DFT results

| formula | system | method | remark | transition level above valence band of amorphous InGaZnO4 (+4/+3) [eV] |
|---|---|---|---|---|
| O vacancy with added N near the amorphous SiO2/amorphous InGaZnO4 interface | z = 2.2 Å into amorphous InGaZnO4, with z = 0 at interface 2 | HISS | one site in one model; a metastable level in HSE06; the passivant doesn't stay bonded at the defect; the defect moves or rebonds away from this site; includes a wider rearrangement of the stack; an unsure charge correction; the same calculation in HSE06 missed its lab check | 2.37 |